{"formula": "BaGeO3", "sg": "P212121", "case": "(001) surface, 19.3 Å film", "xc": "r2SCAN meta-GGA", "E_vac − E_VBM [eV]": 5.43}
{"formula": "ordered In0.5Ga0.5As", "sg": "P3m1", "case": "(11-20) surface plane, 8.4 Å film", "xc": "PET-OMat-S (machine-learned potential)", "surface energy [J/m²]": 0.39}